3-layer stack of MoSi2N4 in AbBcBbA BaAcAaB AbBcBbA stacking, bottom-up stacking notation, uppercase anions
functional: LDA
remark: not checked against measurements
change in average atomic-site electrostatic potential from layer 1 to layer 2 (numbered from the bottom up): 6.0 mV
change in average atomic-site electrostatic potential from layer 2 to layer 3 (numbered from the bottom up): -6.0 mV

5-layer stack of BN in Ab Ca Bc Ca Ac stacking, bottom-up stacking notation, uppercase anions
functional: r2SCAN+rVV10
remark: not checked against measurements
change in average atomic-site electrostatic potential from layer 1 to layer 2 (numbered from the bottom up): -93.9 mV
net electron transfer from layer 1 to the overlying layer 2: 2.94 ×10¹² cm⁻²
change in average atomic-site electrostatic potential from layer 2 to layer 3 (numbered from the bottom up): -118.7 mV
net electron transfer from layer 2 to the overlying layer 3: 3.24 ×10¹² cm⁻²
change in average atomic-site electrostatic potential from layer 3 to layer 4 (numbered from the bottom up): 117.8 mV
net electron transfer from layer 3 to the overlying layer 4: -3.27 ×10¹² cm⁻²

5-layer WS$_{2}$ slab with the stacking sequence AbA-CaC-AcA-CbC-BcB, bottom-up stacking notation, uppercase anions
functional: optB86b-vdW
remark: not checked against measurements
change in average atomic-site electrostatic potential from layer 1 to layer 2 (numbered from the bottom up): 63.7 mV
change in average atomic-site electrostatic potential from layer 2 to layer 3 (numbered from the bottom up): 0.1 mV
change in average atomic-site electrostatic potential from layer 3 to layer 4 (numbered from the bottom up): -57.2 mV
change in average atomic-site electrostatic potential from layer 4 to layer 5 (numbered from the bottom up): -7.9 mV

4-layer-thick MoSe$_{2}$ sheet with an AbA-BcB-CaC-AbA stacking arrangement, bottom-up stacking notation, uppercase anions
functional: optB86b-vdW
remark: not checked against measurements
change in average atomic-site electrostatic potential from layer 1 to layer 2 (numbered from the bottom up): -42.1 mV
change in average atomic-site electrostatic potential from layer 2 to layer 3 (numbered from the bottom up): -52.5 mV
change in average atomic-site electrostatic potential from layer 3 to layer 4 (numbered from the bottom up): -60.2 mV

a 3-layer stack of WSe2 in AbA BcB CaC stacking, sites lettered from the bottom, anions in capitals
functional: r2SCAN+rVV10
remark: not checked against measurements
change in average atomic-site electrostatic potential from layer 1 to layer 2 (numbered from the bottom up): -39.9 mV
net electron transfer from layer 1 to the overlying layer 2: 1.33 ×10¹² cm⁻²
change in average atomic-site electrostatic potential from layer 2 to layer 3 (numbered from the bottom up): -53.7 mV
net electron transfer from layer 2 to the overlying layer 3: 1.47 ×10¹² cm⁻²

4-layer stack of WSi2N4 in AbBcBbA BcCaCcB CaAbAaC AbBcBbA stacking, bottom-up stacking notation, uppercase anions
functional: r2SCAN+rVV10
remark: not checked against measurements
change in average atomic-site electrostatic potential from layer 1 to layer 2 (numbered from the bottom up): 135.3 mV
net electron transfer from layer 1 to the overlying layer 2: -2.68 ×10¹² cm⁻²
change in average atomic-site electrostatic potential from layer 2 to layer 3 (numbered from the bottom up): 134.4 mV
net electron transfer from layer 2 to the overlying layer 3: -2.71 ×10¹² cm⁻²
change in average atomic-site electrostatic potential from layer 3 to layer 4 (numbered from the bottom up): 127.9 mV
net electron transfer from layer 3 to the overlying layer 4: -2.68 ×10¹² cm⁻²

4-layer stack of H-MoTe2 in AbA BcB CaC AbA stacking, bottom-up stacking notation, uppercase anions
functional: rev-vdW-DF2
remark: not checked against measurements
change in average atomic-site electrostatic potential from layer 1 to layer 2 (numbered from the bottom up): -47.6 mV
change in average atomic-site electrostatic potential from layer 2 to layer 3 (numbered from the bottom up): -58.8 mV
change in average atomic-site electrostatic potential from layer 3 to layer 4 (numbered from the bottom up): -66.0 mV

a 5-layer stack of MoS2 in AbA BcB CaC AcA CbC stacking, sites lettered from the bottom, anions in capitals
functional: LDA
remark: not checked against measurements
change in average atomic-site electrostatic potential from layer 1 to layer 2 (numbered from the bottom up): -68.4 mV
change in average atomic-site electrostatic potential from layer 2 to layer 3 (numbered from the bottom up): -83.5 mV
change in average atomic-site electrostatic potential from layer 3 to layer 4 (numbered from the bottom up): -1.9 mV
change in average atomic-site electrostatic potential from layer 4 to layer 5 (numbered from the bottom up): -93.8 mV